Compound; Symmetry; Functional; Result
orthorhombic CoSSn; Pmn2_1; r2SCAN meta-GGA; "C11 165 GPa; C12 106 GPa; C13 51.7 GPa; C22 195 GPa; C23 62.8 GPa; C33 256 GPa"
orthorhombic KP3Rb; Fmmm; r2SCAN+rVV10; "average Rb Bader charge 0.79 e; average K Bader charge 0.79 e; average P Bader charge -0.52 e"
orthorhombic Fe3Ti; Cmcm; r2SCAN meta-GGA; "avg. Bader vol. (Ti) 9.7 Å^3; avg. Bader vol. (Fe) 13.4 Å^3"
CaZnO2; P3121; r2SCAN meta-GGA; "effective mass of electrons in the (001) plane 0.42 m₀; electron effective mass along the c axis 0.39 m₀"